ZnO (P63/mmc)
functional: HSE06+D3(BJ)
computed minimum direct band gap: 2.330 eV
experimental value: ZnO (hexagonal, P63mc): band gap 3.3 eV

CaRu2ZrO6 (R32), under 10 GPa
functional: LDA
density of states N(E) averaged over approximately EF ± 0.2 eV: 0.714 states/eV per atom
largest local magnetic moment (spin contribution): 0.000 Bohr magnetons

ordered Sn0.3Si0.7 (I-4m2), +1.5% uniaxial strain parallel to [001]
functional: r²SCAN
⟨ε⊥⟩: -0.415 %

ordered Si2.5Ge0.5N4 (Pm), uniaxial [100] strain of +3%, laterally clamped
functional: HSE06@PBE
computed band gap: 5.25 eV